First-principles data

Within r²SCAN, the (11-20) surface of PdAuSnSb [P3m1] (4.2 Å film) is found to have a work function of 4.26 eV. The (110) surface plane of Ti-Ta-W-Ru compound TiTaWRu [#99] (17.7 Å film) was studied in LDA, where its work function equals 4.82 eV. The (010) surface of WHg2TlF6 [Immm] (7.8 Å film) was studied in HISS, where its work function equals 4.38 eV. The (110) surface plane of calcium zinc germanide Ca₅Zn₄Ge [#123] (10.1 Å film) was studied in r2SCAN+SOC, where its work function equals 3.13 eV. The (001) surface plane of Mg-Cu-Ga compound Mg₄CuGa [#15] (7.2 Å film) was studied in r²SCAN, where its work function equals 3.70 eV. The (110) surface plane of Nb-Ru-Fe compound NbRu₂Fe [#123] (6.6 Å film) was studied in optB86b-vdW+SOC, where its work function equals 4.81 eV. The (101) surface of Ti5RhPd4 [P4/mmm] (8.4 Å film) was studied in HSE, where its work function equals 3.82 eV. Within MVS, the (110) surface of Sr2PdAg [P4/mmm] (7.9 Å film) is found to have a work function of 2.65 eV. The (101) surface plane of tantalum nickel phosphide Ta₄NiP [#124] (5.7 Å film) was studied in r2SCAN+rVV10, where its work function equals 4.20 eV. Within GGA-PBEsol, the (0001) surface of Co [P6/mmm] (8.0 Å film) is found to have a work function of 4.28 eV. Experimentally, Co (P63/mmc) has a work function of 5.2 eV (single crystal, (0001) face, angle-resolved photoemission). The (10-10) surface plane of Ti-Mo-Al compound Ti₃Mo₃Al₂ [#155] (8.1 Å film) was studied in r2SCAN+SOC, where its work function equals 3.96 eV. the (010) Ba₄AsSe₂ surface [#63] (15.1 Å film) was studied in HSE, where its work function equals 2.36 eV.